Computed values

rhombohedral thallium indium sulfide (TlInS2) [R-3m, rhombohedral] by r²SCAN -> electron DOS mass 0.60 m0, minimum directional electron effective mass 0.20 m0, heaviest principal electron mass 0.33 m0, energy separation to the next conduction band at the CBM 1.53 eV, hole density-of-states effective mass 0.95 m0, minimum eigenvalue of the hole effective-mass tensor 0.15 m0
trigonal Rb2Al2Sb2O7 [P-3m1, trigonal] by r²SCAN -> electron DOS mass 1.21 m0, minimum directional electron effective mass 0.62 m0, heaviest principal electron mass 1.31 m0, energy separation to the next conduction band at the CBM 1.60 eV, hole density-of-states effective mass 11.41 m0, minimum eigenvalue of the hole effective-mass tensor 3.01 m0
WMoTe4 [P-6m2] by r²SCAN -> electron DOS mass 1.94 m0, minimum directional electron effective mass 0.58 m0, heaviest principal electron mass 0.60 m0, energy separation to the next conduction band at the CBM 0.63 eV, hole density-of-states effective mass 1.59 m0, minimum eigenvalue of the hole effective-mass tensor 0.55 m0
monoclinic rubidium manganese sulfide (RbMnS2) [C2/c, monoclinic] by r²SCAN+rVV10 -> electron DOS mass 2.85 m0, minimum directional electron effective mass 0.96 m0, heaviest principal electron mass 7.67 m0, energy separation to the next conduction band at the CBM 1.95 eV, hole density-of-states effective mass 9.86 m0, minimum eigenvalue of the hole effective-mass tensor 1.14 m0
α-ZrNCl [Pmmn, orthorhombic] by r²SCAN+D4 -> electron DOS mass 1.55 m0, minimum CB to CB+1 separation ΔE_min around the CBM 1.07 eV, minimum directional electron effective mass 0.35 m0, energy separation to the next conduction band at the CBM 1.24 eV, hole density-of-states effective mass 1.59 m0, minimum splitting between the top two valence bands near the VBM 0.94 eV
orthorhombic CsGeIBr2 [Amm2, orthorhombic] by r²SCAN+rVV10 -> electron DOS mass 0.39 m0, minimum directional electron effective mass 0.05 m0, heaviest principal electron mass 1.21 m0, energy separation to the next conduction band at the CBM 0.38 eV, hole density-of-states effective mass 0.13 m0, minimum eigenvalue of the hole effective-mass tensor 0.06 m0
ilmenite-type TiSnO3 by r²SCAN+rVV10 -> electron DOS mass 8.99 m0, minimum directional electron effective mass 1.72 m0, heaviest principal electron mass 1.95 m0, energy separation to the next conduction band at the CBM 0.37 eV, hole density-of-states effective mass 0.46 m0, minimum eigenvalue of the hole effective-mass tensor 0.39 m0
rhombohedral Li3GeSb3Te7 [R3, rhombohedral] by r²SCAN+rVV10 -> electron DOS mass 1.53 m0, minimum directional electron effective mass 0.13 m0, heaviest principal electron mass 0.24 m0, energy separation to the next conduction band at the CBM 0.38 eV, hole density-of-states effective mass 0.96 m0, minimum eigenvalue of the hole effective-mass tensor 0.25 m0
monoclinic MgSc2Te2Br4 [C2/m, monoclinic] by r²SCAN+rVV10 -> electron DOS mass 1.82 m0, minimum directional electron effective mass 0.34 m0, energy separation to the next conduction band at the CBM 0.34 eV, hole density-of-states effective mass 1.85 m0, minimum eigenvalue of the hole effective-mass tensor 0.22 m0, hole effective mass in the heaviest direction 22.16 m0
hexagonal lutetium chloride (LuCl3) [P6_3/mmc, hexagonal] by r²SCAN+D4 -> electron DOS mass 0.97 m0, minimum CB to CB+1 separation ΔE_min around the CBM 0.36 eV, minimum directional electron effective mass 0.40 m0, heaviest principal electron mass 1.62 m0, energy separation to the next conduction band at the CBM 0.50 eV, hole density-of-states effective mass 3.46 m0
TlSeH [P21/m] by r²SCAN -> electron DOS mass 0.60 m0, minimum directional electron effective mass 0.28 m0, heaviest principal electron mass 0.61 m0, energy separation to the next conduction band at the CBM 0.41 eV, hole density-of-states effective mass 0.37 m0, minimum eigenvalue of the hole effective-mass tensor 0.20 m0
4H-SnS2 [P6_3mc, hexagonal] by r²SCAN+rVV10 -> electron DOS mass 0.95 m0, minimum directional electron effective mass 0.36 m0, heaviest principal electron mass 0.63 m0, energy separation to the next conduction band at the CBM 0.39 eV, hole density-of-states effective mass 6.36 m0, minimum eigenvalue of the hole effective-mass tensor 0.62 m0
trigonal Tl2TeO6 [P321, trigonal] by r²SCAN+rVV10 -> electron DOS mass 0.15 m0, minimum directional electron effective mass 0.15 m0, heaviest principal electron mass 0.15 m0, energy separation to the next conduction band at the CBM 3.77 eV, hole density-of-states effective mass 3.81 m0, minimum eigenvalue of the hole effective-mass tensor 2.82 m0
Na2TeO3 [P21/c] by r²SCAN+rVV10 -> electron DOS mass 0.97 m0, minimum directional electron effective mass 0.38 m0, heaviest principal electron mass 2.25 m0, energy separation to the next conduction band at the CBM 0.32 eV, hole density-of-states effective mass 3.70 m0, minimum eigenvalue of the hole effective-mass tensor 0.76 m0
HfS2I2 [C2/m] by r²SCAN+rVV10 -> electron DOS mass 3.05 m0, minimum directional electron effective mass 1.27 m0, heaviest principal electron mass 5.59 m0, energy separation to the next conduction band at the CBM 1.04 eV, hole density-of-states effective mass 5.43 m0, minimum eigenvalue of the hole effective-mass tensor 1.73 m0
hexagonal chromium iodide (CrI3) [P6_3/mcm, hexagonal] by r²SCAN+rVV10 -> electron DOS mass 3.20 m0, minimum directional electron effective mass 1.24 m0, heaviest principal electron mass 3.55 m0, energy separation to the next conduction band at the CBM 0.01 eV, hole density-of-states effective mass 1.83 m0, minimum eigenvalue of the hole effective-mass tensor 1.17 m0